Simulation summary

| formula | symmetry | functional | unscreened free-carrier plasma energy ħω_p [eV] | minimum Drude plasma frequency over polarization directions [eV] | ħω of the lowest plasmon [eV] | plasmonic quality factor −ε<sub>1</sub>/ε<sub>2</sub> at 633 nm | solar absorptance of an opaque sample [%] | T<sub>vis</sub> of a 10 nm film [%] |
|---|---|---|---|---|---|---|---|---|
| Ga<sub>3</sub>ZnIr<sub>4</sub>Sr<sub>2</sub> | P-4m2, tetragonal | r2SCAN | 3.34 | 2.29 | 13.57 | 0.05 | 42 | 22 |